When Br_{S} in monoclinic SnHgCu2S2Se2 (C2) (1 in every 8 substituted) is calculated with PBEsol+D3, the theoretical electronic gap between occupied and empty levels is 0.000 eV.
We ran r2SCANh on O_{i}^× in trigonal TlGeVCl6 (P312) (27 atoms/cell) and found that its theoretical electronic gap between occupied and empty levels is 0.960 eV, its total spin magnetic moment of the cell is 4 Bohr magnetons and its max. atomic spin moment ms is 1.732 Bohr magnetons.